Relaxed structures from a DFT study of the aqueous cleavage of the Si-O bond of Si(OH)3-OZr(OH)3 (a cluster model of a silicate of Zr) by H3PO4; 3 further explicit waters

They can include metastable forms and fragments. Learned potentials proposed many of the starting structures.

The products' complex (15 H, 14 O, 1 P, 1 Si and 1 Zr atoms, singlet), relaxed in B3LYP-D4 in a continuum of water:
32
pbc="F F F"
O 1.053 1.175 -0.184
Zr -1.192 1.329 -0.224
O -0.86 1.814 1.959
O -3.008 1.993 -0.283
O -1.471 -0.606 0.397
Si 0.684 -2.217 -2.018
O -0.869 -2.426 -1.569
O 1.16 -3.435 -2.993
O 0.905 -0.856 -2.873
O 0.267 -2.319 1.436
P 1.754 -2.097 0.908
O 1.651 -2.217 -0.683
O 2.177 -0.668 1.21
O 2.615 -3.19 1.435
O -0.563 3.543 -0.421
O -0.856 1.006 -2.2
O 0.958 0.523 3.301
H 1.51 0.454 0.373
H -0.174 1.302 2.503
H -3.769 2.579 -0.364
H -1.222 -1.792 -0.896
H 1.301 -4.314 -2.61
H -1.55 1.141 -2.861
H -0.386 -1.622 1.126
H -2.306 -0.827 0.841
H -1.167 4.235 -0.105
H 0.33 3.808 -0.142
H 1.452 0.03 2.594
H -0.76 2.75 2.194
H 0.262 -0.112 -2.68
H 0.58 -0.162 3.873
H 1.497 1.177 -1.046
